## amorphous Ta<sub>3</sub>N<sub>5</sub> network, one H2 molecule, at rest in the lowest-energy site of one cell, centered 2.48 Å from the nearest atom of the pristine glass, shortest contact H–N 2.41 Å
r²SCAN+rVV10 results
remark: a learned potential made the glass; for the intact gas, which may also react with the glass
highest harmonic eigenfrequency of the guest with the glass immobilised: 4190 cm⁻¹
2nd highest harmonic frequency from the guest-only partial Hessian: 660 cm⁻¹
ω<sub>harm</sub> of the guest (3rd highest mode, fixed host): 650 cm⁻¹
4th highest guest harmonic frequency in the frozen-host approximation: 560 cm⁻¹
5th highest guest harmonic frequency in the frozen-host approximation: 390 cm⁻¹
6th highest guest harmonic frequency in the frozen-host approximation: 290 cm⁻¹

## bare α-quartz SiO<sub>2</sub>(0001), dangling bonds closed as Si–O–Si bridges, etch step (*O)2SiF2 + HF(g) + NH3(g) → (*O)SiF3 + *OH + NH3(g) (HF breaking the Si-O back bond, with NH3 as the proton's relay; once the site has reacted with 2 HF), 1.44 nm² surface cell
HSE06-D3(BJ)//r²SCAN+rVV10 results
remark: r2SCAN+rVV10 missed its lab check on barriers; a barrierless path may exist; a higher saddle may lie on the way; the saddle covers only a later part of the step; the saddle covers only part of the step
activation energy of the reverse reaction starting from the adsorbed products: 0.09 eV

## InAl3P4 (P-43m), Ce on In's site, an ordered alloy
HSE06 results
remark: less sure for a partly filled d or f shell; a charge may not be stable; the host's gap may be too narrow; not checked against measurements
E(0/+) - E<sub>VBM</sub>: 0.01 eV
E<sub>CBM</sub> - E(0/+): 2.39 eV

## α-aluminum(III) oxide (R-3c), C<sub>O</sub>–Va<sub>O</sub> pair, q = -1, point group C1
HSE06 at r²SCAN's lattice results
average distance between the defect C atom and 4 neighboring Al atoms: 1.876 Å

## SiC (F-43m), Ta on Si's site at the C core of the 90° Shockley partial, Burgers vector 1/6⟨112⟩, line along ⟨110⟩, glide plane (111), core structure: glide set, with the double-period reconstruction, one defect per 12.3 Å of line
HSE06 on r²SCAN geometries results
remark: the same calculation in r2SCAN missed its lab check in Si
defect–dislocation binding energy for q = +1, positive for attraction: 0.96 eV

## adsorbate-free TiN(100), one impact of a neutral 35 eV Ar atom, normal-incidence trajectory aimed 0.1 Å off the highest atom (N), 0.10 Å from N at the top and 0.10 Å from Ti at depth 2.2 Å below the top, slab at 0 K
r²SCAN molecular dynamics results
remark: not checked against measurements; one trajectory, not a mean
exit energy of the reflected Ar: 7.25 eV
fraction of incident energy retained by the reflected Ar: 20.7 %
Ar reflection angle (from the surface normal): 12 deg
angle between the incident and final velocities of the scattered Ar: 168 deg

## gallium(III) antimonide, Ti<sub>Ga</sub> center, total spin moment of 1 μB in the 0 charge state and 2 μB in the -1 charge state
HISS results
remark: such values missed their lab check
vertical transition energy for radiative electron capture, initial charge state 0: 0.57 eV
optical ionization energy (vertical) for electron detrapping from charge -1: 0.71 eV
photon energy of vertical emission on hole capture at charge -1, if radiative: 0.37 eV
vertical photoionisation energy for hole release from charge state 0: 0.51 eV

## 5-cation-layer unsupported (011) slab of polar Pmn2_1 HfO<sub>2</sub>, orientation indexed to a 3.4 × 5.1 × 3.8 Å cell, 1 HF taken up at each surface in every 43 Å² lateral cell, face naming from the as-cut polarization
r²SCAN+rVV10 results
remark: not checked against measurements; the film left that phase as it relaxed, and what it became depends on the search; sensitive to the arrangement of H; the k-mesh can miss a band edge
ionization potential of the positively poled surface: 7.50 eV
ionization potential (IP) of the negative polar face: 7.63 eV
electron affinity E<sub>vac</sub> − E<sub>C</sub> on the side with positive bound polarization charge: 2.78 eV
electron affinity (negative polarization face): 2.91 eV
computed bandgap energy (counting any surface states): 4.72 eV

## anatase TiO2 (I41/amd), Cr on Ti's site, charge -1, spin 3/2, about D2d symmetry, nucleus: Cr with 6 O at 1.97 to 1.98 Å, part of the defect and with the most spin
HSE06 results
remark: transition-metal guests' couplings missed their lab check; the orbital term is left out, and may be large
smallest-magnitude principal value of the ⁵³Cr hyperfine tensor: 31.6 MHz
intermediate-magnitude principal value of the ⁵³Cr hyperfine tensor: 31.9 MHz
⁵³Cr principal hyperfine coupling constant (largest in magnitude): 31.9 MHz
core-polarisation term in a<sub>iso</sub>(⁵³Cr): 54.1 MHz

## diamond-cubic Ge (Fd-3m), Mo on Ge's site, neutral, 2 unpaired electrons
PBEsol (partly with r²SCAN force constants) + T-matrix results
remark: not checked against measurements; leaves out scattering by the defect's spin or reorientation; from a small supercell, whose images affect the defect strongly; the host's gap nearly or wholly closes in this functional
lowest-lying phonon scattering resonance frequency, phase-shift derived, sharp or broad: 1.7 THz

## loss of the cyclic C(CHCH<sub>3</sub>)CHCHCHCHCH ligand from adsorbed Ru(cyclo-C(CHCH<sub>3</sub>)CHCHCHCHCH) to the Ru(0001) surface, leaving Ru*
harmonic transition-state theory on optB88-vdW//rev-vdW-DF2 results
remark: the same calculation in rev-vdW-DF2 missed its lab check on barriers; an adsorbate's ring lies on the surface, and has nearly left its metal
lg(k<sub>fwd</sub>/s⁻¹) at 200 °C: 8.7
lg(k<sub>fwd</sub>/s⁻¹) at 300 °C: 9.3
lg(k<sub>fwd</sub>/s⁻¹) at 400 °C: 9.8

## α-In<sub>2</sub>Se<sub>3</sub>-type monolayer of AlInSe<sub>2</sub>Te with Se-Al-Te-In-Se stacking from the bottom, relaxation started from the polar configuration with the tetrahedral metal site below the octahedral one
r2SCAN results
remark: not checked against measurements; another form is lower than the polar one
unit cell length a: 4.009 Å
height difference h between the uppermost and lowermost atomic planes: 6.79 Å
vertical position of the middle anion relative to the mean of the two metal heights (positive up): 0.291 Å
OOP 2D polarization (positive when pointing up): -12.38 pC/m
electrostatic potential jump across the slab, top minus bottom vacuum: -1.398 V

## Rh(Me-amd)(CO)2 adsorbed on Rh(111) precovered with 5.1 C2H5 per nm², 1.57 nm² cell, Me-amd: N,N'-dimethylacetamidinate
rev-vdW-DF2 results
remark: a ligand is bound by another atom than usual
Bader net charge Q<sub>ads</sub>: -0.43 e
adsorption-induced work function shift Δφ: -0.52 eV
largest harmonic frequency of the adsorbed species: 3049 cm⁻¹

## amorphous InGaZnO<sub>4</sub> with a surface OH density of 6.9 nm⁻², band of the antisymmetric Si-O stretch of O bonded to Ga and Si (mixed with the Ga-O stretch of O bonded to Ga and Si; one mode per cell) at the reacting site after the step O-H* + O-SiH3* → (O)2SiH2* + H2 (earlier: SiH3(NiPr2) binds at O-H and loses NiPr2 as HNiPr2), cell area 1.2 nm²
PBEsol results
remark: such values missed their lab check in r2SCAN+rVV10; one small patch, and a learned potential made the glass; the product may have lower forms
harmonic frequency: 948 cm⁻¹

## H-terminated Si(110) (apart from the reaction site), band of the umbrella of SiH3 bonded to Si (mixed with the umbrella of SiH3 bonded to Ge; one mode per cell) at the reacting site after the step Si2H6(g) → SiH3* + SiH3* (at two bonded surface atoms (bare Si and bare Ge)), cell area 1.3 nm²
PBEsol results
remark: the product may have lower forms
harmonic frequency: 816 cm⁻¹

## baddeleyite (zirconium(IV) oxide), Mg<sub>Zr</sub>–Si<sub>Zr</sub> pair, charge -1, spin 1/2, about C1 symmetry, nucleus: O with 2 Zr at 2.09 to 2.15 Å, with the most spin
r²SCAN on HSE06 geometries results
remark: this charge is never the stable one
¹⁷O quadrupolar coupling constant C<sub>Q</sub>: -13.3 MHz
spin-up minus spin-down electron count in the atom's Voronoi cell: 0.799 electrons

## a-InGaO (In:Ga = 2:1), H atom (neighbours Ga at 1.60 Å (which has 3 O), Ga at 2.05 Å (4 O); nearest O at 2.52 and 2.68 Å) at an O vacancy holding one H (charge 0; as H on metal; the missing O was bonded to 2 In and 2 Ga; nearest metals Ga at 1.9 Å, Ga at 2.1 Å, In at 2.2 Å, In at 2.6 Å and Ga at 3.4 Å)
HSE06 on r²SCAN geometries results
remark: not checked against measurements; a learned potential made the glass; the structure isn't a minimum in HSE06; it may ionize in a larger cell; this form is never the stable one in HSE06
¹H Fermi contact hyperfine coupling: 28.6 MHz
¹H hyperfine coupling tensor principal component (smallest in magnitude): 21.1 MHz
¹H A-tensor principal value (middle by absolute value): 22.0 MHz
¹H A-tensor principal value (largest by absolute value): 42.6 MHz

## a-InGaO (In:Ga = 1:5), O atom (bonded to 1 In and 2 Ga; 2.74 Å from the defect) at interstitial H (charge +1; as a hydroxyl; nearest metals Ga at 2.2 Å, Ga at 2.5 Å, In at 2.6 Å, Ga at 2.8 Å and Ga at 3.0 Å)
r2SCAN results
remark: such values missed their lab check; a learned potential made the glass
¹⁷O quadrupole coupling constant (C_Q): 5.41 MHz
asymmetry parameter η of the electric field gradient tensor: 0.20

## NH<sub>2</sub>NH adsorbed on N(CH<sub>3</sub>)<sub>2</sub>-precovered Mo(110) with 2.7 N(CH<sub>3</sub>)<sub>2</sub> per nm², surface cell area 1.12 nm²
optB88-vdW//rev-vdW-DF2 results
remark: the same calculation in rev-vdW-DF2 missed its lab check on clean surfaces
formation energy w.r.t. NH<sub>3</sub>(g) + H<sub>2</sub>(g): -0.19 eV
ΔE<sub>ads</sub> relative to the clean surface (positive = weaker adsorption): 0.21 eV

## diffusion of the pair of substitutional C and a vacancy on Si sites along the (211) twin boundary in C11b WSi2
PBEsol results
remark: not checked against measurements
ΔE<sub>seg</sub> (reference: same defect in bulk WSi<sub>2</sub>, negative = segregation favored): -1.29 eV

## amorphous GeSe, reaction Ge-Se + HF → Ge-F + H-Se of one molecule with one Ge-Se bond, at one 2.37 Å bond picked for a low transition state, with the attacked Ge bonded to 2 Se and 2 Ge, and the leaving Se to 2 Ge at an angle of 113° to the bond
r²SCAN on r²SCAN+rVV10 geometries results
remark: not checked against measurements; a learned potential made the glass
ΔE(free molecule + empty glass → pre-reaction complex): -0.23 eV

## gaseous AsCl2(hmds), name: (bis(trimethylsilyl)amino)dichloroarsine
ωB97M-V without VV10//ωB97X-D3(BJ) results
remark: not checked against measurements
mean electronic polarisability at zero frequency: 27.7 Å^3

## Sn(NMe2)4 adsorbed on hydroxylated wurtzite ZnO(10-10), with 3.0 terminal OH, 3.0 bridging OH and 3.0 H2O per nm², coverage 0.75 per nm², reacted: SnC8H25N4 (with H from the surface, on O)
HSE06-D3//r²SCAN+rVV10 results
remark: not checked against measurements; other products may be lower
adsorption energy with surface reaction, referenced to the gas-phase molecule (exothermic negative): -1.41 eV

## pristine InP (110) facet, O atom (bonded to O, and to P of the surface) of intact adsorbed O2, θ = 0.68 nm⁻²
PBEsol ΔSCF on r²SCAN+rVV10 geometries results
remark: its lab check passed, but had no case like this; a bond of the surface opens; less sure, as electrons probably drifted into a level that the hole pulls down
O 1s core ionization energy (relative to the vacuum level of the surface with no adsorbate, calibrated using one experimental peak): 537.00 eV

## rhombohedral lanthanum aluminium oxide (R-3c), Mg<sub>Al</sub>–Va<sub>Al</sub> pair, lowest-energy structure taken separately for each charge
DD-r²SCAN results
remark: rough, as the host's stress is far from linear; the pair may not be bound; not checked against measurements
rate of change with pressure of E<sub>T</sub> − E<sub>V</sub> for the (-2/-4) level: 14 meV/GPa
pressure coefficient of the (-2/-4) transition level relative to the conduction band, as depth below the CBM: -23 meV/GPa

## tantalum(III) nitride (P-6m2), Os diffusion by exchange with a vacancy, Ta-site substitutional–vacancy pair, vacancy also on the Ta site
optB86b-vdW on r²SCAN geometries results
remark: the same calculation in r2SCAN missed its lab check
activation energy of diffusion at a fixed vacancy concentration: 2.58 eV

## gallium monophosphide, Au<sub>Ga</sub> center
DD-RSH-CAM results
nearest-neighbour Au–P distance, charge state 0: 2.37 Å
Au dopant offset from the lattice site at q = 0: 0.15 Å
nearest-neighbour Au–P distance, charge state -1: 2.38 Å
Au dopant offset from the lattice site at q = -1: 0.07 Å
nearest-neighbour Au–P distance, charge state -2: 2.36 Å
Au dopant offset from the lattice site at q = -2: 0.06 Å

## Si0.5Ge0.5(100)-(2×1), with one H on each dimer atom, F atom (bonded to Si of the surface; F-surface Si 1.65 Å) of reacted ClF3 (split into Cl (on Si) and 3 × F (on Si)), coverage 0.82 per nm²
HSE06 ΔSCF on r²SCAN+rVV10 geometries results
remark: not checked against measurements; one random arrangement of the alloy; other products may be lower
ΔBE F 1s vs. gaseous ClF<sub>3</sub> reference averaged over 3 F atoms bonded to Cl: -2.93 eV

## Si(CH<sub>3</sub>)<sub>2</sub>(OH)–OSiH<sub>3</sub> + H<sub>2</sub>PO<sub>4</sub>⁻(aq) (Si–O cleavage, low-k SiCOH cluster model), 3 additional explicit H₂O, etchant at 1 mol L⁻¹, associative reaction path
LC-ωPBE-D3(BJ)/SMD//B3LYP-D4 results
remark: this method missed its lab check
Gibbs free energy of association of the separated reactants into the reactant complex at 25 °C: 10.5 kJ mol⁻¹
G<sub>rel</sub> of the 1st intermediate (adduct, T = 25 °C, referenced to separated reactants): 90.5 kJ mol⁻¹
G<sub>rel</sub> of the 2nd TS (H transfer, 25 °C, reference: reactants at infinite separation): 95.5 kJ mol⁻¹
free energy of intermediate 2 (an adduct) with respect to the isolated reactants at 25 °C: 69.7 kJ mol⁻¹
G(TS3, Si-O breaking) − ΣG(isolated reactants) at 25 °C: 98.2 kJ mol⁻¹
relative Gibbs energy of the post-reaction complex (25 °C, separated reactants as zero): 19.1 kJ mol⁻¹

## interstitial Zn near a-SiO<sub>2</sub> on a-InGaZnO<sub>4</sub>, model 2, 3.9 Å into the amorphous SiO2 from interface 2, bonded to 3 O at charge +2, unbonded at charge 0, Fermi level at the VBM of amorphous InGaZnO4, against hcp Zn
HISS results
remark: one site in one model; not converged with the cell's size; its depth differs with its charge; a hybrid's energy for a metal is a doubtful reference; not checked against measurements
E<sub>f</sub> (q = +2): -7.19 eV

## V_Ga near the interface of Si<sub>3</sub>N<sub>4</sub> on the polar faces of Al<sub>0.25</sub>Ga<sub>0.75</sub>N, 0.7 Å from interface 1 toward the Al<sub>0.25</sub>Ga<sub>0.75</sub>N bulk, metal-polar (0001) Al<sub>0.25</sub>Ga<sub>0.75</sub>N/Si<sub>3</sub>N<sub>4</sub> boundary, bonds to 4 N
HISS results
remark: one site in one model; includes a wider rearrangement of the stack; the same calculation in HSE06 missed its lab check
effective correlation energy U_eff at charge state +1: 1.42 eV
effective correlation energy U_eff at charge state 0: -0.48 eV

## cyclo[C(CH2)CHCHCHCH] adsorbed on Al-terminated D023-ZrAl3(110)
detailed balance with unit sticking on rev-vdW-DF2 results
remark: this method missed its lab check on binding energies
desorption rate constant at 200 °C, log10(k/s⁻¹): -3.5
desorption rate constant at 300 °C, log10(k/s⁻¹): 0.1
desorption rate constant at 400 °C, log10(k/s⁻¹): 2.5